fluorine-terminated m-HfO2(001) with a bridging F density of 7.6 nm⁻², surface Hf atom (bonded to 4 O, 2 F and H; 1.1 Å below the adsorbate-free surface's top heavy atom) beside intact adsorbed SiH4, coverage 0.95 × 10¹⁴ cm⁻² / HSE06 ΔSCF on r2SCAN+rVV10 geometries (remark: its lab check passed, but had no case like this; one of several forms of this termination; the surface is metastable, as it has a lower form; less sure for a transition metal in a compound) / E_B(Hf 4f7/2) − E_B(substrate Hf 4f7/2): 0.14 eV